First-principles data

## willemite-II Si3N4 (I-43d), +1% isotropic strain within the (001) plane
PET-OMat-S+D3(BJ) (machine-learned potential) results
energy relative to the unstrained cell: 2.461 meV/atom
mean in-plane stress, positive in tension: 4.000 GPa

## ordered SnS0.5Se1.5, 2D sheet
HSE06 results
remark: doubtful: the cells may differ in a second way, such as a distortion that only some of them made, so their differences needn't come from the stated change
electron affinity: 5.2 eV